Computed values

* β-silicon nitride, B atom occupying a Si lattice site, charge 0, spin 1/2, about Cs symmetry, nucleus: N with 1 B at 1.58 Å and 2 Si at 1.73 Å, 2.64 Å from the atom with the most spin, mean of 2 alike: HSE06 hybrid DFT a<sub>iso</sub>(¹⁴N) 2.16 MHz, nitrogen-14 anisotropic hyperfine parameter (A∥ − a)/2 1.28 MHz, ¹⁴N quadrupole coupling constant e²qQ/h -2.60 MHz, electric field gradient asymmetry parameter 0.40, spin density integrated over the atom's Voronoi cell 0.020 electrons, l = 0 projected spin population in the atom's PAW sphere 0.001 electrons
* a free-standing (001) film of 6 cation layers cut from tetragonal (P42/nmc) HfO2, indexed on a 3.6 × 3.6 × 5.2 Å cell, with 2 HF taken up on each face per 25 Å² cell: r2SCAN+rVV10 (remark: not checked against measurements; it may have no barrier to the lower form; only metastable) mean interplanar spacing of cation planes 1 and 2 over both film surfaces, indexed from each surface inwards 2.763 Å, mean interplanar spacing of cation planes 2 and 3 over both film surfaces, indexed from each surface inwards 2.537 Å, mean interplanar spacing of cation planes 3 and 4 over both film surfaces, indexed from each surface inwards 2.541 Å
* AlCl3 on hydroxylated wurtzite-phase ZnO(0001) carrying 5.6 μ-OH groups per nm², coverage 0.92 per nm², reacted: split into AlCl2 (on O and Zn) and Cl (on Zn), 1 Al-Cl bond opened: rev-vdW-DF2//r2SCAN+rVV10 (remark: not checked against measurements; the slab has an unscreened polarization field; counts from the monomer, though the vapour can be largely dimers; other products may be lower) adsorption energy of the reacted state relative to the gas-phase molecule (negative if exothermic) -4.56 eV
* amorphous oxide with a metal composition of In:Ga:Zn = 3:1:2, In atom (bonded to 6 O at 2.09 to 2.38 Å), pristine, quenched model 6: HSE06 on r2SCAN geometries (remark: such values missed their lab check, which had only other elements; a learned potential made the glass) C_Q(¹¹⁵In) -290 MHz
* intermediate species in the vapor-phase ligand exchange of MoO2Br2 with AlCl3 producing MoO2BrCl and AlBrCl2, singlet state, after bond formation but before bond cleavage: ωB97M-V//ωB97X-D3(BJ) (remark: not checked against measurements) enthalpy at 298 K with respect to the infinitely separated reactants -45.8 kJ/mol
* reaction [Sn(NH<sub>3</sub>)(H<sub>2</sub>O)<sub>5</sub>]²⁺ ⇌ [Sn(NH<sub>3</sub>)(OH)(H<sub>2</sub>O)<sub>3</sub>]⁺ + H<sub>2</sub>O + H⁺ in aqueous solution: ωB97M-V/C-PCM//B3LYP-D4 with no outer waters and a literature proton hydration energy (remark: the same calculation in ωB97M-V/SMD missed its lab check) acid ionization constant (pK_a) at 25 °C -2.9
* Ta-doped 2H-MoSe<sub>2</sub> (P63/mmc, 12.5% of Mo sites substituted, 2.0×10²¹ cm⁻³), layered bulk crystal, periodic neutral dopants, pristine r2SCAN+rVV10 cell, no SOC: HSE06 on r2SCAN+rVV10 geometries (remark: this method missed its lab check) calculated bandgap shift of the undoped host with the same number of holes and a uniform compensating background -0.051 eV
* amorphous oxide with a metal composition of In:Ga:Zn = 1:1:2, O atom (neighbours Ga at 1.87 Å (which has 4 O), Zn at 1.91 Å (4 O), Ga at 2.01 Å (5 O); 3.15 Å from the defect) at an O vacancy (charge +1; the missing O was bonded to 1 In and 2 Zn; nearest metals Zn at 1.7 Å, Zn at 2.2 Å, In at 2.2 Å, Zn at 2.8 Å and In at 3.2 Å): LAK on r2SCAN geometries (remark: a learned potential made the glass; it may ionize in a larger cell; this form is never the stable one in HSE06) site-projected s spin magnetisation (PAW sphere) 0.003 electrons, p contribution to the atom's net spin in its projector augmented-wave (PAW) sphere 0.025 electrons
* Mo/N-terminated β-Mo<sub>2</sub>N(001) with adsorbed Mo(NH)I<sub>4</sub>: r2SCAN+rVV10//rev-vdW-DF2 (remark: the same calculation in rev-vdW-DF2 missed its lab check; a pose with a barely broken bond is lower; close to its periodic image, so may depend on the cell's size; some starts fell apart, so it may be short-lived) formation energy w.r.t. Mo(s) + HI(g) + NH<sub>3</sub>(g) + H<sub>2</sub>(g) -8.08 eV
* amorphous InGaZnO4 of low density (4.75 g/cm³), In atom (neighbours O at 1.99, 2.02, 2.15 and 2.24 Å; nearest metal Ga at 2.90 Å; 2.22 Å from the defect) at an O vacancy (charge +2; the missing O was bonded to 2 In and 1 Ga; nearest metals In at 2.2 Å, Ga at 2.3 Å, Zn at 2.8 Å and In at 3.3 Å): r2SCAN ΔSCF (remark: not checked against measurements; a learned potential made the glass; includes a lasting rearrangement of the glass; without the cell's charged background, about 0.2 eV higher per unit of positive charge) In 3d core-level binding energy shift relative to the In average in the defect-free film 0.68 eV
* amorphous SiC:H dielectric whose H atomic fraction is 42% (represented by Si<sub>40</sub>C<sub>44</sub>H<sub>60</sub>), reaction Si-H + H2 → Si-H + H2 of one molecule with one Si-H bond, lowest-lying among such bonds considered: r2SCAN+rVV10 (remark: barely checked against measurements; the glass is a bond-switching model; probably about 0.2 eV too low, to judge by coupled cluster on molecules) TS energy (relative to the isolated molecule and bare glass) 2.26 eV
* interstitial O in amorphous In-Ga-Zn oxide (In:Ga:Zn = 1:3:2), at a site where it rests at charge 0 as a peroxide ion, with O bonded to Zn at 1.98 Å, Zn at 2.07 Å, and O bonded to Ga at 1.85 Å, Ga at 2.13 Å, Fermi level at the conduction band minimum, against ½O2: HSE06 hybrid DFT (remark: a learned potential made the glass; not checked against measurements, and a related check on crystals missed; a single hole may be bound too weakly; one site in one model; includes a lasting rearrangement of the glass) energy required to form the defect in charge state -1 0.09 eV
* Ru_Al at the (101)[010] symmetric tilt grain boundary in θ-CuAl<sub>2</sub>, Al-site substitution, d = 2.4 Å from the GB plane, GB area per solute 0.92 nm²: r2SCAN meta-GGA (remark: not checked against measurements; a lower structure of the clean boundary exists) segregation energy relative to a substitutional site in bulk CuAl<sub>2</sub> (negative = favorable segregation) -0.21 eV
* gaseous GeFCl3⁻, doublet, anion of: trichlorofluorogermane: ωB97X-D3(BJ) Hirshfeld atomic charge of Ge 0.27 e, Hirshfeld atomic charge of F -0.29 e, lowest Hirshfeld (stockholder) charge at any one chlorine centre -0.35 e, maximum Cl partial atomic charge (Hirshfeld) -0.28 e, unpaired spin population on germanium from Hirshfeld analysis 0.42, unpaired spin population on fluorine from Hirshfeld analysis 0.02
* gaseous Ca(OH), name: hydroxocalcium: ωB97X-D3(BJ) ω_1 (harmonic, 4 modes in ascending order) 380 cm^-1, ω_2 (harmonic, 4 modes in ascending order) 389 cm^-1, ω_3 (harmonic, 4 modes in ascending order) 632 cm^-1, ω_4 (harmonic, 4 modes in ascending order) 4007 cm^-1
* a-In-Zn-O (cation ratio In:Zn = 1:5), Zn atom (bonded to 4 O; 2.95 Å from the defect) at an O vacancy (charge 0; the missing O was bonded to 4 Zn; nearest metals Zn at 1.7 Å, Zn at 1.9 Å, Zn at 2.1 Å, Zn at 2.8 Å and Zn at 2.9 Å): r2SCAN meta-GGA (remark: such values missed their lab check; a learned potential made the glass; it may ionize in a larger cell) ⁶⁷Zn quadrupolar coupling constant C_Q 16.0 MHz, quadrupolar asymmetry parameter η<sub>Q</sub> 0.43